PbTi3O7(100) on a Ga2AsP(100) [zincblende (110)] substrate; r2SCAN+rVV10; work of separation: 1.02 J/m²; shortest distance across: 1.84 Å; interface dipole: -0.96 eV
LiC(011) on an InAs(110) substrate; r2SCAN+rVV10; work of separation: 0.38 J/m²; shortest distance across: 2.34 Å; interface dipole: -1.44 eV
BaSb2O6(11-20) on a LiI(100) substrate; r2SCAN+rVV10; work of separation: 0.64 J/m²; shortest distance across: 1.87 Å; interface dipole: -0.65 eV
LaAlO3(10−14)/Ir(001) interface; r2SCAN+rVV10 (remark: this method failed a lab check: a work of adhesion's change between two substrates); work of separation: 1.60 J/m²; work of adhesion (at most twice the metal's surface energy): 1.60 J/m²; contact angle: 123 degrees